Calculated properties

Q: What does ωB97M-V//PBE0-D3(BJ) give for the gas-phase reaction WI6 + NH3 → WI5(NH2) + HI (remark: not checked against measurements)?
A: The reaction enthalpy ΔHr at T = 298 K is -19.9 kJ/mol, the ΔG (298 K, 1 bar) is -28 kJ/mol, the ΔG (500 K, 1 bar) is -34 kJ/mol and the ΔG (700 K, 1 bar) is -42 kJ/mol.

Q: What does LAK + Landauer transport give for S substituting for Al at the Σ3 (112)[1-10] symmetric tilt grain boundary in CsCl-type NiAl (1.24 solute atoms per nm²) (remark: the same calculation in r2SCAN missed its lab check on pure metals' clean boundaries; may not be converged)?
A: The RA_doped − RA_clean is 0.176 fΩ m², the ASR (area-specific resistance) is 0.482 fΩ m², the average reflection probability R is 33.5 % and the G/A (Landauer) is 0.6950 ×10¹⁵ S/m².

Q: What does rev-vdW-DF2//r2SCAN+rVV10 give for the reaction Ru(tmm)(CO)3 → Ru(tmm)(CO)2* + CO (Ru(tmm)(CO)3 = tricarbonyl(trimethylenemethane)ruthenium) at a full inhibitor layer of butanethiol (bound by BuSH + OH* → C4H9S* + H2O; 3.3 per nm²) on amorphous HfO2 with 6.7 OH per nm² (1.19 nm² cell) (remark: not checked against measurements; a structure isn't fully relaxed; from a constrained structure, not a true saddle; one patch of a glass that a learned potential made)?
A: The ΔE‡ relative to the separated reactants is 3.33 eV, the activation energy Ea referenced to the adsorbed state is 3.88 eV and the ETS(inhibited) − ETS(uninhibited), each at its best site is 2.44 eV.

Q: What does PBEsol on r2SCAN+rVV10 geometries give for a vacuum-separated HfO₂ (1̄11) slab containing 6 cation layers and constructed from the monoclinic structure (space group P21/c) (1 Hf of the outermost cation layer replaced by Be, with 1 O vacancy, per 44 Å² cell, no adsorbates) (remark: not checked against measurements)?
A: The solution energy (taking up wurtzite BeO and giving off monoclinic HfO2) is 1.095 eV per Be and the ΔE_vac(doped) − ΔE_vac(undoped) with ΔE_vac taken as dopant-side face minus far face is 0.29 eV.

Q: What does HSE06 give for O interstitial in amorphous In-Ga-O (In:Ga = 3:1) (at a site where it rests at charge 0 as a peroxide ion, with O bonded to Ga at 2.03 Å, Ga at 2.03 Å, In at 2.22 Å, and O bonded to In at 2.25 Å, In at 2.29 Å) (remark: a learned potential made the glass; not checked against measurements, and a related check on crystals missed; one site in one model)?
A: The trap level Et − Ev (0/2−) is 1.57 eV.

Q: What does transition-state theory on optB88-vdW//r2SCAN+rVV10 give for HfCl4 adsorbed on a full inhibitor layer of aniline (bound by aniline → C6H6N* + H*; 1.4 per nm²), less one molecule per cell, on a-SiO₂ in the dried state (surface concentration of free OH: 1.4/nm²) with Si sites that are strained and exposed (1.45 nm² of surface per supercell) (remark: not checked against measurements; one patch of a glass that a learned potential made; the slab has a lower form; with estimated vibrations)?
A: The Arrhenius parameter Ea of molecular desorption at 250 °C is 1.29 eV, the decadic logarithm of the molecular desorption rate constant in s⁻¹ at 150 °C is 2.1, the decadic logarithm of the molecular desorption rate constant in s⁻¹ at 250 °C is 5.1 and the decadic logarithm of the molecular desorption rate constant in s⁻¹ at 350 °C is 7.1.

Q: What does r2SCAN-D4//ωB97X-D3(BJ) give for the gas-phase dissociative ionization e⁻ + HfF2(NMe2) → HfF2 + NMe2⁺ + 2 e⁻ (remark: not checked against measurements; the spin-orbit correction may lower a closed shell slightly too much; a ground state's spin is unsure; the ion is taken intact, though it has a lower isomer)?
A: The minimum energy thermochemically required for the reaction at 0 K is 12.65 eV.

Task: estimate the one-shot HSE06 on r2SCAN+rVV10 orbitals and geometries result for a free-standing (-111) film of 6 cation layers cut from monoclinic (P21/c) HfO2 (bare, doped with 1 Y for Hf and 1 interstitial H per 44 Å² cell, dopants in the second cation layer) (remark: not checked against measurements).
Answer: solution energy (taking up bixbyite Y2O3 and H2O and giving off monoclinic HfO2) 0.357 eV per Y

Q: What does RPBE//rev-vdW-DF2 give for the elementary step Al(CH₃)₂F* + * → Al(CH₃)₂* + F* on Mo(111)?
A: The activation barrier relative to the adsorbed reactant is 0.65 eV and the transition-state energy relative to the gas-phase reactant is -1.33 eV.

Task: estimate the r2SCAN+rVV10 result for the etch step *In + *OH + HCl(g) → *In-Cl + H2O(g) (HCl turning OH into H2O, with its Cl going to In) on amorphous InGaZnO₄ (6.9 OH/nm²) (periodic surface cell, 1.16 nm² in area) (remark: one patch of a glass that a learned potential made; the surface is metastable, as it has a lower form).
Answer: zero-point energy correction to the pre-reaction adsorption energy 0.06 eV and zero-point vibrational energy correction to the overall reaction energy, separated reactants to separated products 0.05 eV

Q: What does rev-vdW-DF2//r2SCAN+rVV10 give for the reaction Si(nBu)(OH)3 → C4H11O3Si* + H* (by O-H scission, with the H going to the surface's N; Si(nBu)(OH)3 = butyltrihydroxysilane) on clean (100)-oriented TiN surface (1.16 nm² of surface per supercell) (remark: r2SCAN+rVV10 missed its lab check on barriers)?
A: The activation energy Ea referenced to the adsorbed state is 0.51 eV and the ΔE‡ relative to the separated reactants is -1.26 eV.

Task: estimate the HSE06 result for N on Sb's site in free-standing monolayer antimonene (buckled honeycomb) (remark: depends on the cell's size; such values missed their lab check).
Answer: trap level Et − Ev (0/−) 1.84 eV, trap depth Ec − Et (0/−) -0.03 eV and vacuum-referenced (0/-1) charge transition level -3.41 eV